DFT results

According to r2SCAN+rVV10, the band of the up-and-down vibration of H bonded to three Ru (2 modes per cell) at the reacting site after the step H2 → H* + H* (H2 dissociates at a bond to H) on Ru(0001)-(2×2)-O (hcp hollow, 1/4 ML) (supercell cross-section 1.0 nm²) (remark: such values missed their lab check in r2SCAN+rVV10; the product may have lower forms) has an ω_harm (intensity-weighted mean) of 1190 cm⁻¹ and a harmonic band position after H → D exchange of 842 cm⁻¹.
At the HSE06 at r2SCAN's lattice level, the Sr–Si complex (Sr_Hf–Si_Hf) in o-HfO2 in Pca2_1 (charge -2, C1 symmetry, local vibrational mode: the 2nd highest of 3) (remark: its lab check passed, but had no case like this) shows a mode frequency (harmonic) of 847 cm⁻¹.
According to r2SCAN+rVV10, the band of the antisymmetric N-H stretch of NH2 bonded to Si (one mode per cell) at the reacting site after the step N-H* + Hf(NEtMe)4 → N-Hf(NEtMe)3* + HNEtMe on β-Si3N4(0001) with 6.0 NH2 and 6.0 NH per nm² (1.5 nm² cell) (remark: such values missed their lab check in r2SCAN+rVV10; the product may have lower forms) has a harmonic normal-mode frequency of 3569 cm⁻¹, an anharmonicity-corrected wavenumber (Morse model) of 3410 cm⁻¹ and a harmonic band position after H → D exchange of 2628 cm⁻¹.
At the rev-vdW-DF2 level, the band of the bend of OH bonded to Hf and Si (mixed with the Si-O stretch of OH bonded to Si; one mode per cell) at the reacting site before the step O-Hf(OMe)3* → O-HfH(OMe)2* + H2C=O (earlier: Hf(OMe)4 monomer binds at O-H and loses OMe as MeOH) on low-cristobalite SiO2(101) (single-silanol coverage: 4.9 nm⁻²) (supercell cross-section 1.6 nm²) (remark: such values missed their lab check in r2SCAN+rVV10) shows a harmonic normal-mode frequency of 940 cm⁻¹.
At the HSE06 at r2SCAN's lattice level, the O–Hf complex (O_i–Hf_Al) in α-Al2O3 in R-3c (charge -1, C1 symmetry, local vibrational mode: the 2nd highest of 3, mostly of atoms other than the defect's O) (remark: its lab check passed, but had no case like this) shows a harmonic wavenumber for a supercell of 80 lattice sites with single-k-point sampling of 950 cm⁻¹.
At the PBEsol at r2SCAN's lattice level, the H–As complex (H_i–As_B) in cubic BAs (charge -1, C3v symmetry, local vibrational mode: the highest of 2, mainly a stretch of As-H) shows a harmonic wavenumber for a supercell of 64 lattice sites with single-k-point sampling of 1658 cm⁻¹.
At the r2SCAN+rVV10 level, the band of the antisymmetric Ge-H stretch of GeH3 bonded to Ge (2 modes per cell) at the reacting site after the step Ge2H6(g) → Ge2H5* + H* (at the two atoms of one dimer (bare Ge and bare Ge)) on otherwise H-covered Si(001)-2×1 (2.4 nm² cell) (remark: the product may have lower forms) shows an ω_harm (intensity-weighted mean) of 2152 cm⁻¹, an anharmonicity-corrected wavenumber (Morse model) of 2075 cm⁻¹ and a harmonic band position after H → D exchange of 1534 cm⁻¹.
At the rev-vdW-DF2 level, the band of the rock of CH3 bonded to N (mixed with the antisymmetric N-C stretch of CH3 bonded to N; the 4th highest in wavenumber of 4 such; one mode per cell) at the reacting site after the step SiMe3(NMe2) → SiMe3* + NMe2* on Mo(110), with half a layer of O in threefold hollows (2×1) (1.1 nm² cell) (remark: such values missed their lab check in r2SCAN+rVV10; the product may have lower forms) shows a harmonic normal-mode frequency of 1000 cm⁻¹.
At the r²SCAN level, Ga on Si's site next to Mg on Si's site in 4H-SiC in P63mc (4H polytype, charge -1, Cs symmetry, local vibrational mode: the 2nd highest of 3, mostly of atoms other than the defect's Mg, in a phonon gap) (remark: its lab check passed, but had no case like this; the ground state's spin is unsure) shows a mode frequency (harmonic) of 687 cm⁻¹, a harmonic frequency with ²⁶Mg replacing ²⁴Mg at the defect's Mg site of 686 cm⁻¹ and an ω_harm (one ¹²C → ¹³C, 2.10 Å from defect Mg) of 671 cm⁻¹.
According to RPBE at r2SCAN's lattice, the Sr–N complex (Sr_La–N_O) in hexagonal La2O3 (charge +3, at a 4-fold site of O, C1 but nearly Cs symmetry, local vibrational mode: the highest of 3) (remark: its lab check passed, but had no case like this) has a mode frequency (harmonic) of 1043 cm⁻¹.
According to RPBE at r2SCAN's lattice, Al on Hf's site next to N on O's site in HfZrO4 in Pc (polar orthorhombic phase, Hf and Zr in alternate (001) planes, charge +1, at a 3-fold site of O, C1 symmetry, local vibrational mode: the only one, mainly a stretch of O-N) (remark: its lab check passed, but had no case like this) has a mode frequency (harmonic) of 913 cm⁻¹.
At the rev-vdW-DF2 level, the band of the scissor of CH2 bonded to C and Ru (mixed with the C-C stretch of CH2 bonded to C and Ru; 2 modes per cell) at the reacting site after the step Ru(dmbd)(CO)3 → Ru(dmbd)(CO)2* + CO* (dmbd = 2,3-dimethylbutadiene) on clean W(110) surface (supercell cross-section 1.1 nm²) (remark: such values missed their lab check in r2SCAN+rVV10; the product may have lower forms) shows an ω_harm (intensity-weighted mean) of 1467 cm⁻¹.
According to HSE06 at r2SCAN's lattice, P on N's site next to a vacancy of N in wurtzite GaN in P63mc (charge 0, Cs symmetry, local vibrational mode: the highest of 3, mainly a stretch of Ga-P, in a phonon gap) (remark: its lab check passed, but had no case like this) has a mode frequency (harmonic) of 467 cm⁻¹.
At the r²SCAN level, the N–N complex (N_O–N_O) in bixbyite In2O3 in Ia-3 (charge +2, C2 symmetry, local vibrational mode: the only one, mainly a stretch of N-N) (remark: its lab check passed, but had no case like this) shows a mode frequency (harmonic) of 1361 cm⁻¹ and a harmonic frequency with ¹⁵N substituted for ¹⁴N at both N atoms of the defect of 1315 cm⁻¹.
According to rev-vdW-DF2, the band of the bend of OH bonded to two Zn (mixed with the Mo-O stretch of O bonded to Ga and Mo; one mode per cell) at the reacting site before the step O-H* + O-MoO2Cl* → (O)2MoO2* + HCl (earlier: MoO2Cl2 binds at O-H and loses Cl as HCl) on a-InGaZnO4 (6.9 OH/nm²) (supercell cross-section 1.2 nm²) (remark: such values missed their lab check in r2SCAN+rVV10; one small patch, and a learned potential made the glass) has a harmonic normal-mode frequency of 788 cm⁻¹.
According to GGA-PBEsol, the band of the umbrella of CH3 bonded to Si (3 modes per cell) at the reacting site after the step O-H* + SiMe3(NMe2) → O-SiMe3* + HNMe2 on GaAs(110) passivated with one OH group on every outermost Ga and one H atom on every outermost As (supercell cross-section 1.4 nm²) (remark: the product may have lower forms) has an ω_harm (intensity-weighted mean) of 1197 cm⁻¹.
At the r²SCAN level, the Li–Al complex (Li_i–Al_Ge) in diamond-cubic Ge (at the measured lattice, charge 0, C3v symmetry, local vibrational mode: the 4th highest of 4, shared by the defect's Al and Li) shows a mode frequency (harmonic) of 334 cm⁻¹ and a harmonic vibrational wavenumber after ⁷Li → ⁶Li substitution of the defect Li atom of 349 cm⁻¹.
According to RPBE at r2SCAN's lattice, the H–vacancy complex (H_i–V_O) in tetragonal SrTiO3 (charge +1, Cs but nearly C2v symmetry, local vibrational mode: the 3rd highest of 3, a bend or wag of H across its bonds to Ti and Ti) (remark: the perfect host has unstable modes in r2SCAN; the H fills the vacancy; may lie within the host's longitudinal optical band) has a harmonic wavenumber for a supercell of 70 lattice sites with single-k-point sampling of 842 cm⁻¹.
According to GGA-PBEsol, the band of the skeletal bend at CH bonded to two C and Ir (mixed with the C-C stretch of CH3 bonded to C; the lower in wavenumber of 2 such; one mode per cell) at the reacting site after the step Pt(MeCp)Me3 → Pt(MeCp)Me2* + Me* on clean Ir(111) surface (supercell cross-section 1.0 nm²) (remark: such values missed their lab check in r2SCAN+rVV10; other bonds also changed, which the equation doesn't show; the product may have lower forms) has a harmonic normal-mode frequency of 610 cm⁻¹.
According to rev-vdW-DF2, the band of the scissor of CH2 bonded to C and Zn (one mode per cell) at the reacting site after the step ZnEt2 → ZnEt* + Et* on clean Rh(111) surface (supercell cross-section 1.0 nm²) (remark: such values missed their lab check in r2SCAN+rVV10; the product may have lower forms) has a harmonic normal-mode frequency of 1398 cm⁻¹.